First-principles data

Q: What does PBEsol on HSE06 geometries give for H at an interstitial site neighboring N replacing P in gallium(III) phosphide (GaP) (charge 0, spin 1/2, about C3v symmetry, nucleus: P with 4 Ga at 2.36 Å, 9.97 Å from the atom with the most spin, mean of 3 alike) (remark: the isotropic part lacks core polarization; in a test radical the isotropic part was over 25% off the all-electron value)?
A: The ³¹P isotropic hyperfine interaction a<sub>iso</sub> is 9.46 MHz and the axial hyperfine parameter b of phosphorus-31 (with A∥ = a + 2b) is 0.22 MHz.